At the rev-vdW-DF2 level, the reaction SiHCl3* → SiCl3* + H* on Si-terminated PtSi(011) (axes b < a < c) precovered with 3.8 CH3 per nm² (1.58 nm² cell) shows a length of the breaking Si-H bond in the transition state of 1.54 angstrom, a ν_imag of the transition state (magnitude, slab frozen) of 78 cm-1, a transition-state net Bader charge of the adsorbate of -0.26 e and a ZPE correction to the forward barrier of -0.05 eV.
According to r²SCAN, an O atom (bonded to 3 Ga at 1.85 to 1.92 Å) in gallium zinc oxide (amorphous, 5 Ga per 1 Zn) (defect-free, quenched sample 6) (remark: such values missed their lab check; a learned potential made the glass) has a nuclear quadrupole coupling constant C_Q of ¹⁷O of 5.43 MHz and an asymmetry parameter of the nuclear quadrupole interaction of 0.46.
At the rev-vdW-DF2 level, the reaction COOH* → CO* + OH* on Al/Cu-terminated η2-CuAl(001) (axes b < c < a) (remark: not checked against measurements) shows a reaction energy with each species adsorbed separately of -0.19 eV.
According to RPBE on rescaled PBEsol geometries, a suspended (111)-oriented film, 1.13 nm in thickness, of Pt (Fm-3m) (5 atomic layers, with 7.5 Cl atoms/nm² adsorbed in an ordered layer on the top face, 300 K, current along [10-1]) (remark: not checked against measurements; the adsorbed atoms are so close that they probably repel and overlap) has a ballistic electrical conductance per unit width with a rigid -0.2 eV shift of the Fermi level of 21.5 G₀/nm, a ballistic electrical conductance per unit width with a rigid -0.1 eV shift of the Fermi level of 21.7 G₀/nm, a ballistic electrical conductance per unit width with a rigid +0.1 eV shift of the Fermi level of 16.4 G₀/nm and a ballistic electrical conductance per unit width with a rigid +0.2 eV shift of the Fermi level of 14.4 G₀/nm.
According to r²SCAN, a defect pair of oxygen-site fluorine and lanthanum-site aluminum in hexagonal La2O3 (P-3m1) (charge +1, at a 6-fold site of O, Cs symmetry, atom: the defect's F, with 5 La and 6 O as neighbours) has a highest local vibrational mode (LVM) frequency with only this atom allowed to move of 263 cm-1, a second-highest vibrational wavenumber from the single-atom partial Hessian (all other atoms frozen) of 199 cm-1 and an Einstein wavenumber along the softest principal axis (all other atoms fixed) of 196 cm-1.
According to r2SCAN+rVV10, the band of the skeletal bend at CH bonded to two C and Ru (mixed with the antisymmetric Ru-C stretch of CH bonded to two C and Ru; 4 modes per cell) at the reacting site after the step RuCp2 → Ru(C5H5)* + C5H5* on Ru(0001)-(2×2)-O (hcp hollow, 1/4 ML) (1.0 nm² cell) (remark: such values missed their lab check in r2SCAN+rVV10; the product may have lower forms) has a harmonic frequency ω of the band's lowest-frequency mode of 578 cm-1 and a highest harmonic normal-mode frequency within the band of 615 cm-1.
At the r²SCAN level, a defect pair of an indium vacancy defect and indium-site silicon in CuAu-type In0.5Ga0.5As (In and Ga in alternate (001) planes (the real alloy is mostly random), charge -1, Cs symmetry, local vibrational mode: the 2nd highest of 3) (remark: a nearby empty level may soften the modes too much) shows a ²⁸Si→³⁰Si isotope shift of the harmonic frequency for the defect's Si atom of -9.5 cm-1.
According to CCSD(T)//ωB97X-D3(BJ), the gas-phase dissociation VCl3(SMe) → VCl3 + SMe (remark: not checked against measurements; some of this molecule's thresholds have a large triples correction) has a dissociation energy at 0 K of 2.55 eV.
At the PBEsol on HSE06 geometries level, a defect pair of zirconium-site lanthanum and zirconium-site gallium in monoclinic O2Zr (charge -1, spin 1/2, about C1 symmetry) (remark: this charge is never the stable one) shows a total spin population on the Ga atoms of 0.00 electrons, a total spin population on the La atoms of 0.02 electrons, a total spin population on the O atoms of 1.00 electrons and a total spin population on the Zr atoms of -0.02 electrons.
At the LDA on r2SCAN geometries level, 1/3[11-20](0001) slip in CoSn (P6/mmm) (between atomic planes 2.10 Å apart) (remark: not checked against measurements) shows a γ_usf with in-plane atomic positions held fixed and relaxation along the plane normal of 1350 mJ/m².
At the RPBE level, C on Ge's site next to N on Ge's site in diamond-cubic Ge (Fd-3m) (at the measured lattice, charge -1, C3v symmetry, local vibrational mode: the highest of 3, 2-fold degenerate) (remark: the cell may be too small) shows a harmonic wavenumber for a supercell of 64 lattice sites with single-k-point sampling of 692 cm-1.
According to PBEsol (partly with r2SCAN force constants) + T-matrix and Boltzmann transport, carbon-site potassium in 4H-CSi (4H polytype, hexagonal (h) C site, charge +1, 2 unpaired electrons, no free-carrier scattering, 1e20 defects/cm³) (remark: the same calculation in r2SCAN missed its lab check on dopants that give free carriers; the defect's scattering is probably a little low; leaves out scattering by the defect's spin or reorientation; from a small supercell, whose images affect the defect strongly; sensitive to a small gap between the defect's levels) has a mode-averaged phonon-defect scattering rate at 2 THz with only the interatomic force constants (IFCs) perturbed of 1.3 ns⁻¹, a mode-averaged phonon-defect scattering rate at 3 THz with only the interatomic force constants (IFCs) perturbed of 12 ns⁻¹, a mode-averaged phonon-defect scattering rate at 4 THz with only the interatomic force constants (IFCs) perturbed of 260 ns⁻¹, a mode-averaged phonon-defect scattering rate at 6 THz with only the interatomic force constants (IFCs) perturbed of 86 ns⁻¹, a mode-averaged phonon-defect scattering rate at 8 THz with only the interatomic force constants (IFCs) perturbed of 140 ns⁻¹ and a mode-averaged phonon-defect scattering rate at 12 THz with only the interatomic force constants (IFCs) perturbed of 150 ns⁻¹.
According to RPBE//rev-vdW-DF2, Hf(MeCp) adsorbed on Hf/N-terminated HfN(100) (remark: the same calculation in rev-vdW-DF2 missed its lab check) has a reaction energy of formation from solid hafnium, gaseous CH4 and gaseous H2 of 7.04 eV.
At the r²SCAN level, carbon-site indium in CW (P-6m2) shows a Bader charge on In of -0.09 e, an In magnetic moment of 0 μB, a defect relaxation volume of 17.9 Å3, a minimum In-W distance of 2.41 angstrom and a minimum In-C distance of 2.85 angstrom.
According to HSE06 on r2SCAN geometries, a Ga atom (bonded to 4 O at 1.83 to 1.86 Å) in indium gallium oxide (amorphous, 1 In per 5 Ga) (defect-free, quenched sample 5) (remark: such values missed their lab check; a learned potential made the glass) has a ⁷¹Ga C_Q of 11.8 MHz.
According to HSE, Al on Si's site with added H near the interface of nitrided SiO2 on 4H-SiC(11-20) (2.1 Å into the 4H-SiC from interface 1) (remark: one site in one model; shallow levels aren't counted; its depth differs with its charge) has a stable charge state across the 4H-SiC band gap of 0.00 e.
According to r2SCAN+rVV10, the band of the C-C stretch of CH3 bonded to C (mixed with the bend of CH bonded to two C and O; rock of CH3 bonded to C; the higher in wavenumber of 2 such; one mode per cell) at the reacting site after the step AlMe2(OiPr) → AlMe(OiPr)* + Me* on bare Mo(110) (1.1 nm² cell) (remark: not checked against measurements; the product may have lower forms) has a surface-normal component of the infrared intensity per cell of 0.0 km/mol.
At the PW6B95-D3(BJ)//ωB97X-D3(BJ) level, the gas-phase ligand exchange Ru(C2H5)Cp(CO)2 + BCl3 → RuCpCl(CO)2 + BCl2CH2CH3 (remark: not checked against measurements) shows a ΔH_rxn at 298 K of -37.2 kJ/mol.
According to r2SCAN+rVV10, the reaction As(CH3)3(g) → As(CH3)2* + CH3* (dissociative adsorption; As(CH3)2 goes to the P atom and CH3 to the In atom) at the two atoms of one dimer (bare In and bare P) on clean InP(001)-(2×4) mixed-dimer reconstruction (2.77 nm² cell) (remark: this method missed its lab check on barriers) has an E_act (adsorbed reactants → TS) of 1.93 eV, a ΔE‡ relative to separated reactants of 1.02 eV and a reverse activation energy of 1.93 eV.
At the r2SCAN with a full core hole level, an O atom (neighbours Ga at 1.88 Å (which has 4 O), In at 2.09 Å (5 O), In at 2.13 Å (5 O); 2.59 Å from the defect) at an O vacancy (charge +2; the missing O was bonded to 4 In; nearest metals In at 2.1 Å, In at 2.2 Å, In at 2.4 Å, In at 2.7 Å and In at 3.2 Å) in indium gallium oxide (amorphous, 2 In per 1 Ga) (1 eV broadening, energy scale calibrated to ZnO's measured peak) (remark: not checked against measurements; a learned potential made the glass) shows a maximum cross-section σ_max of the 1st of 5 O K-edge absorption peaks of 0.96 Mb, an O K-edge XANES peak height (absolute cross section, 2nd of 5 peaks) of 0.66 Mb, an O K-edge absorption cross section at the 3rd of 5 peaks of 0.72 Mb, a photoabsorption cross-section σ at O K-edge peak 4 of 5 of 0.62 Mb and a photoabsorption cross-section σ at O K-edge peak 5 of 5 of 0.36 Mb.
At the LAK with a full core hole on r2SCAN geometries level, an O atom (neighbours Zn at 1.95 Å (which has 4 O), In at 2.07 Å (5 O), In at 2.14 Å (6 O), In at 2.25 Å (5 O); 2.55 Å from the defect) at an O vacancy (charge 0; the missing O was bonded to 3 In and 1 Zn; nearest metals Zn at 1.6 Å, In at 2.0 Å, In at 2.0 Å, In at 2.9 Å and In at 3.1 Å) in indium zinc oxide (amorphous, 1 In per 1 Zn) (1 eV broadening, energy scale calibrated to ZnO's measured peak) (remark: such values missed their lab check; a learned potential made the glass) shows an O K-edge absorption onset at a cross section of 0.25 Mb of 531.68 eV, an O K-edge XAS centroid (528–548 eV) of 538.74 eV, an O K-edge XANES peak energy (peak 1 of 5) of 534.9 eV, an O K-edge XAS peak position (peak 2 of 5) of 537.1 eV, an oxygen K-edge NEXAFS peak position (3rd peak out of 5) of 540.2 eV and a location of the 4th of 5 maxima in the O K-edge absorption cross-section of 542.7 eV.
At the ωB97X-D3(BJ) level, the vapor-phase ligand metathesis of CuI with SiH(CH3)3 giving CuH and SiI(CH3)3 shows a newly formed Cu–H bond distance in product 1 of 1.49 angstrom, a Mayer bond order between the newly bonded Cu and H atoms in the first product of 1.02, a q_Hirshfeld(Cu) in product 1 of 0.20 e, a length of the newly formed Si–I bond in the second product of 2.45 angstrom, a Si–I Mayer bond order in the second product (new bond) of 1.06 and a Hirshfeld charge on Si in the second product of 0.35 e.
According to DD-PBE0 on HSE06 geometries, Ru on Al's site in wurtzite AlN (P63mc) (charge -2, spin 3/2, about C3v symmetry, nucleus: Al with 4 N at 1.82 to 1.91 Å, 3.27 Å from the atom with the most spin, mean of 3 alike) has a ²⁷Al quadrupolar coupling constant of -5.65 MHz and a spin density integrated over the atom's Voronoi cell of 0.009 electrons.
According to RPBE//r2SCAN+rVV10, the removal of one surface atom as NH3(g) on GaN(10-10) with one OH on each top Ga and one H on each top N, after adsorption of 6.1 HCl per nm² (0.99 nm² cell) (remark: not checked against measurements; a rebuilt layer, which a real surface needn't reach; an upper bound) has a ΔE_removal at the most favorable site found, with any ligands drawn from the surface of 0.51 eV.